crystal & symmetry & system & functional & remark & result & measured \\
\hline
non-crystalline Si3N4 with surface concentrations [NH2] = 4.3 nm⁻² and [NH] = 4.3 nm⁻² & - & etch step (*N)3SiF + H2O(g) → (*N)2SiF(OH) + *NH (H2O breaking the Si-N back bond), 1.16 nm² slab cell, reaction at the Si with starting bonds of 1.61 Å to F and 1.74, 1.74 and 1.75 Å to N, of which the 1.74 Å one is cleaved & RPBE//r2SCAN+rVV10 & not checked against measurements; one patch of a glass that a learned potential made; one site of one small amorphous model; the surface is metastable, as it has a lower form & adsorption energy E_ads before reaction (negative = exothermic) -0.18 eV & - \\
hydrogenated amorphous silicon carbonitride (a-SiCN:H, 21 at.% H, Si46N32C26H28 cell) & - & reaction Si-H + H2O → Si-OH + H2 of one molecule with one Si-H bond, at one 1.49 Å bond picked for a low transition state, with the attacked Si bonded to 1 H, 1 N and 2 C, and the leaving H to 1 Si, before the molecule comes & r2SCAN+rVV10 & the glass is a bond-switching model & Bader effective charge of the Si being attacked 2.63 e; AIM charge on the departing hydrogen atom -0.67 e & - \\
Al & Fm-3m & H migration by the interstitial mechanism, path: the lowest for long-range travel & r2SCAN & a rival form or path lies close; the same calculation in PBEsol missed its lab check & lowest eigenvalue of the saddle-point elastic dipole tensor relative to the orientation-averaged ground state (positive for lattice expansion) -0.4 eV; intermediate principal component of the activation elastic dipole, saddle point minus orientation-averaged ground state (positive if it expands the crystal) 0.5 eV; max. principal value of the migration dipole tensor, transition state minus orientational average of the ground state (> 0 for expansion) 0.5 eV & - \\
interstitial H in a stack of orthorhombic Hf0.5Zr0.5O2 between TiN(111) electrodes with 5.6 more O per nm² & - & in the electrode, 2.6 Å from interface 1, 6.3×10¹³ cm⁻² & LAK & one site in one model; the oxide holds a little charge at the Fermi level; only its sign was checked against measurements & Δφ_bn (positive if EWF rises) 0.03 eV & - \\
bare Ru(0001) & - & (benzene)(1,3-cyclohexadiene)ruthenium adsorbed on a full inhibitor layer of bis(dimethylamino)dimethylsilane (bound by SiMe2(NMe2)2 → SiC6H17N2* + ½ H2; 1.9 per nm²), less one molecule per cell,, 1.57 nm² cell, gas at 10 Pa & transition-state theory on optB88-vdW//r2SCAN+rVV10 & not checked against measurements; with estimated vibrations & common logarithm of the fraction of sites occupied by the intact molecule at equilibrium at 250 °C, disregarding reactions 0.0 & - \\
amorphous As2Se3 & - & reaction As-Se + H2O → As-OH + H-Se of one molecule with one As-Se bond, at one 2.52 Å bond picked for a low transition state, with the attacked As bonded to 3 Se, and the leaving Se to 2 As at an angle of 87° to the bond & r2SCAN+rVV10 & this method missed its lab check on reaction energies; a learned potential made the glass; includes a lasting rearrangement of the glass & Δ_rG at 25 °C and gas partial pressures of 1 bar each 0.61 eV; Δ_rG at 400 °C and gas partial pressures of 1 bar each 1.15 eV; Δ_rG at 900 °C and gas partial pressures of 1 bar each 1.82 eV & - \\
gas-phase dissociative ionization e⁻ + MoO(OMe) → Mo(OMe)⁺ + O + 2 e⁻ & - & - & CCSD(T)//ωB97X-D3(BJ) & not checked against measurements; some of this molecule's thresholds have a large triples correction & thermodynamic threshold energy at 0 K 13.99 eV & - \\
SiO2/4H-SiC stack with (0001) and (000-1) interfaces (model 2) & - & Si atom (bonded to 4 O at 1.61 to 1.62 Å; 4.7 Å into the amorphous SiO2 from the interface at the C face (000-1) of 4H-SiC) in a stack & r2SCAN ΔSCF on HSE06 geometries & atoms' shifts narrowly missed their lab check; one small model of the interface; the frozen core made Si's shifts 12% too large in test molecules; includes this model's interface dipole & Si 2p CLS vs. mean BE inside 4H-SiC 2.91 eV & - \\
Si(111), with one H on each top Si atom & - & band of the torsion of CH3 bonded to N (mixed with the torsion of CH3 bonded to C; Hf-N stretch of N bonded to two C and Hf; one mode per cell) at the reacting site after the step Si-H* + Hf(NEtMe)4 → Si-Hf(NEtMe)3* + HNEtMe, 1.2 nm² cell & PBEsol & the product may have lower forms & harmonic vibrational frequency 287 cm^-1 & - \\
Ti(NH2)F2(ads) → TiF2(ads) + NH2(ads) on mixed-terminated (N/Ti) TiN(100) & - & - & RPBE//rev-vdW-DF2 & this method puts whole depositions too far uphill & reaction energy with each species adsorbed separately 0.93 eV & - \\
copper (Cu) & Fm-3m, no. 225 & relaxed [100] tensile loading at a fixed hydrostatic pressure of 8 GPa, with the pressurized crystal as the stress and strain reference & r2SCAN & past the first instability in r2SCAN & relative change in volume ΔV/V_0 under 40% tensile strain 21.2 %; relative change in volume ΔV/V_0 under 42.5% tensile strain 23.0 %; relative change in volume ΔV/V_0 under 45% tensile strain 24.8 %; relative change in volume ΔV/V_0 under 47.5% tensile strain 26.6 % & - \\
gaseous AcOMe & - & name: methyl acetate & ωB97M-V//ωB97X-D3(BJ) & - & vertical ionization energy 10.45 eV; AIE 10.06 eV & - \\
reaction NH* → H* + N* on Sc/Si-terminated ScSi(010) (axes c < a < b) & - & - & harmonic transition-state theory on RPBE//rev-vdW-DF2 & the program warned about an electronic state & log10 of the forward rate constant in s⁻¹ at 200 °C 0.5; log10 of the forward rate constant in s⁻¹ at 300 °C 2.7; log10 of the forward rate constant in s⁻¹ at 400 °C 4.3 & - \\
H2SO4-mediated Si–O bond hydrolysis in SiF3–OSi(OH)3 (SiO2 cluster model) in water & - & extra explicit H2O: 3, etchant: 1 mol/L, preassociated, mechanism: associative & ωB97M-V/C-PCM//B3LYP-D4 & this method missed its lab check; the vibrations don't confirm a saddle & Gibbs free energy change at 25 °C on going from the separated reactants to transition state 4 (breaking of the Si-O bond) 48.5 kJ/mol & - \\
monoclinic HfO2 & P21/c & La on Hf's site, charge 0, spin 1/2, about C1 symmetry, nucleus: Hf with 7 O at 2.00 to 2.30 Å, 2.1 Å from the atom with the most spin & PBEsol on HSE06 geometries & the isotropic part lacks core polarization & ¹⁷⁷Hf Fermi contact hyperfine interaction -15.2 MHz; axial hyperfine constant b of hafnium-177 with A∥ = a + 2b -0.99 MHz & - \\
electron-induced dipolar dissociation of gaseous AlFBr into F⁻ and AlBr⁺ & - & - & B2GP-PLYP-D3(BJ)//ωB97X-D3(BJ) & not checked against measurements & thermodynamic threshold energy at 0 K 10.25 eV & - \\
gas-phase dissociation iPrOH → CH3CH(CH2)OH + H & - & parent molecule: isopropanol & ωB97M-V//ωB97X-D3(BJ) & not checked against measurements & 0 K bond dissociation energy 4.33 eV & - \\
β-gallium sesquioxide & - & N_O–N_O, charge 0, at a 3-fold site of O, C2h symmetry, atom: the other of the defect's two N, with 1 N and 3 Ga as neighbours & HSE06 at r2SCAN's lattice & - & Einstein frequency along the stiffest axis (all other atoms fixed) 673 cm^-1 & - \\
removal of one neutral hydrogen atom from gaseous CuHF⁻ to leave CuF⁻ & - & - & ωB97M-V//ωB97X-D3(BJ) & not checked against measurements & dissociation energy at 0 K 3.66 eV & - \\
the aqueous cleavage of the Si-N bond of Si(OH)-NH at a corner of the cage Si4(NH)6, whose other corners bear H (a cluster model of silicon nitride) by acid hydrolysis with H3O⁺ & - & 3 further explicit waters, etchant at 1 mol/L, associative path & ωB97M-V/C-PCM//B3LYP-D4 & this method missed its lab check; ωB97M-V's Si-N barriers are far below those from measured etch rates & maximum Gibbs energy rise from the reactants or any minimum to a later transition state at 25 °C 24.8 kJ/mol; common logarithm of the transition-state theory (TST) rate per bond per second in 1 molar etchant at 25 °C 8.4 & - \\
substitutional defect Br_S in an unsupported 2H-WS2 sheet one monolayer thick & - & - & rev-vdW-DF2 & not checked against measurements & ΔH_f for q = 0 with solid Br and α-S as reservoirs 2.25 eV & - \\
Rh & Fm-3m & (557) surface, unreconstructed, vicinal to (111) & PBEsol & not checked against measurements & electron work function 5.12 eV & Rh (fcc, Fm-3m): work function = 4.8 eV (photoelectric) \\
α-aluminum(III) oxide & - & K_Al center, charge state -2, off-center K, free-carrier scattering neglected, defect concentration 1×10²⁰ cm⁻³, directionally averaged & r2SCAN + T-matrix and Boltzmann transport & this method missed its lab check on dopants that give free carriers; the defect's scattering is probably a little low & phonon thermal conductivity at room temperature with mean free paths limited to 20 nm by boundary scattering 10.4 W/mK; phonon thermal conductivity at room temperature with mean free paths limited to 100 nm by boundary scattering 16.4 W/mK; phonon thermal conductivity at room temperature with mean free paths limited to 1000 nm by boundary scattering 24.3 W/mK & - \\
amorphous In-Zn mixed oxide with a molar In-to-Zn ratio of 5:1 & - & In atom (with a share of the trapped electrons; neighbours O at 2.08, 2.20, 2.21 and 2.28 Å; nearest metal Zn at 2.98 Å; 2.12 Å from the defect) at an O vacancy (charge 0; the missing O was bonded to 4 In; nearest metals In at 2.0 Å, In at 2.1 Å, In at 2.3 Å, In at 2.4 Å and In at 3.5 Å) & r2SCAN & such values missed their lab check, which had only other elements; a learned potential made the glass; it may ionize in a larger cell & nuclear quadrupole interaction constant C_Q(¹¹⁵In) -144 MHz; quadrupolar asymmetry 0.54 & - \\